DFT results

Crystal, Symmetry, Theory, Remark, Result
Mg2TaNb2O8, "P-1, no. 2", r²SCAN, -, mean Mg Bader volume 4.7 Å³; mean Ta Bader volume 9.7 Å³; mean Nb Bader volume 10.8 Å³; mean O Bader volume 13.2 Å³
CaCuAg, "P21/c, no. 14", r²SCAN, -, shear modulus of elasticity 19.4 GPa; Young's modulus 52.4 GPa; Poisson's ratio ν 0.35; mass density 5.71 g/cm³; bulk modulus of elasticity 59.2 GPa; Ranganathan–Ostoja-Starzewski anisotropy index 0.62
TiTaFeRu, "P4mm, no. 99", r²SCAN, -, reflectance at 450 nm 53 %; reflectance at 550 nm 55 %; reflectance at 633 nm 57 %; reflectance at 650 nm 56 %
ZrNb2Sb, "Cmcm, no. 63", r²SCAN, "metallic, and in good metals electrons carry most of the heat", bulk-to-shear modulus ratio 2.73; vl 5.17 km/s; shear sound velocity 2.56 km/s; average sound velocity 2.88 km/s; Debye temperature (ΘD) 314 K; amorphous limit of the lattice thermal conductivity 0.77 W/(m·K)
Na2SrThS4, "P2/m, no. 10", r²SCAN+rVV10, -, energy above the convex hull 26 meV atom⁻¹; cohesive energy 4.89 eV/atom; mass density 4.13 g/cm³; formation energy per atom including spin-orbit coupling -2.029 eV/atom
Ni2PdPt2, "C2/m, no. 12", r²SCAN, -, formation energy -0.06 eV/atom
Sc6As3PS2, "C2/m, no. 12", r²SCAN, -, Sc 3d partial density of states at the Fermi level per eV per Sc atom 0.47; As 4s partial density of states at the Fermi level per eV per As atom 0.002; As 4p partial density of states at the Fermi level per eV per As atom 0.070; P 3p partial density of states at the Fermi level per eV per P atom 0.057; S 3p partial density of states at the Fermi level per eV per S atom 0.051
CuAu2InO6, "C2/c, no. 15", r²SCAN+rVV10, -, shear modulus of elasticity 29.5 GPa; Young's modulus 79.6 GPa; Poisson's ratio ν 0.35; mass density 8.75 g/cm³; bulk modulus of elasticity 61.9 GPa; Ranganathan–Ostoja-Starzewski anisotropy index 9.5